Computed values

With vdW-DF-cx, we obtain for CaZn2GaAl intermetallic (space group Imm2) a density of states N(E) averaged over approximately E_F ± 0.2 eV of 0.354 states/eV per atom. With rev-vdW-DF2, we obtain for a (010)-oriented slab of F1 N5 Y6 (about 10 Å thick ({110} on the underlying cubic axes)) a computed electronic band gap of 0.00 eV. With HSE, we obtain for cesium iron phosphide (CsFe2P2) (space group I4/mmm) a density of states N(E) averaged over approximately E_F ± 0.4 eV of 0.480 states/eV per atom. Calculations on Ge_Sn (5-fold site) in Ba2Ag4InSn3 intermetallic (space group C222) (1 in 9) with SevenNet-l3i5 (machine-learned potential) yield a substitution energy E_sub of 0.23 eV.